Computed values

* Sn4O2F2IBr [Cmm2, orthorhombic]: r2SCAN meta-GGA static permittivity 24.8
* AgZn2AlSO3 [Cm, monoclinic]: r2SCAN meta-GGA static permittivity 9.7